1. WNi<sub>2</sub> [Immm, No. 71], +2% biaxial strain in the (001) plane, other dimensions held: OFR2 density of states within about 0.2 eV of the Fermi level 0.625 states/eV per atom, mean Fermi velocity 4.101 10⁵ m/s
2. Ta<sub>3</sub>W<sub>2</sub> [I4/mmm, No. 139]: AM05 density of states within about 0.2 eV of the Fermi level 0.876 states/eV per atom
3. ScAg<sub>2</sub>Zn [Fm-3m, No. 225]: HSE06 density of states within about 0.2 eV of the Fermi level 0.506 states/eV per atom, mean Fermi velocity 6.405 10⁵ m/s, shear modulus (Hill average) 23.95 GPa, Young's modulus (Hill average) 65.93 GPa, elastic constant C11 101.3 GPa, elastic constant C12 82.38 GPa
4. TaAuPtPd [I-4m2, No. 119]: PBEsol density of states within about 0.2 eV of the Fermi level 0.741 states/eV per atom, mean Fermi velocity 2.849 10⁵ m/s, shear modulus (Hill average) 80.71 GPa, Young's modulus (Hill average) 218.5 GPa, elastic constant C11 316.2 GPa, elastic constant C12 217.6 GPa
5. LaCuN [P4<sub>2</sub>/mmc, No. 131]: r2SCAN density of states within about 0.2 eV of the Fermi level 0.638 states/eV per atom, Drude plasma energy (mean over directions) 4.284 eV, Drude plasma energy (in the basal plane) 4.641 eV, Drude plasma energy (along c) 3.461 eV, resistivity times mean free path, ρλ (mean over directions) 12.45 10⁻¹⁶ Ω m², resistivity times mean free path, ρλ (in the basal plane) 10.78 10⁻¹⁶ Ω m²
6. AlB2-type TaB2 [P6/mmm]: r2SCAN density of states within about 0.2 eV of the Fermi level 0.334 states/eV per atom, mean Fermi velocity 9.009 10⁵ m/s
7. MnCoRuSn [Pmmm, No. 47]: optB88-vdW density of states within about 0.2 eV of the Fermi level 0.582 states/eV per atom, mean Fermi velocity 2.089 10⁵ m/s, spin polarisation near the Fermi level 76.43 %, largest spin moment on one atom 3.227 μB
8. Hf3C2N [I4/mmm]: SCAN density of states within about 0.2 eV of the Fermi level 0.182 states/eV per atom
9. WTi<sub>2</sub>Ru<sub>5</sub> [Fmm2, No. 42], on the lattice of WMo2Ru5: r2SCAN density of states within about 0.2 eV of the Fermi level 1.037 states/eV per atom
10. Mg2ZrCu4Ge [P4/mmm]: OFR2 density of states within about 0.2 eV of the Fermi level 0.379 states/eV per atom
11. NiIn<sub>2</sub> [Fm-3m, No. 225]: LDA (VWN) density of states within about 0.2 eV of the Fermi level 0.445 states/eV per atom, mean Fermi velocity 9.638 10⁵ m/s
12. O4PbPt [Cmmm], at the lattice parameters of SnPtO4: r2SCAN density of states within about 0.2 eV of the Fermi level 0.101 states/eV per atom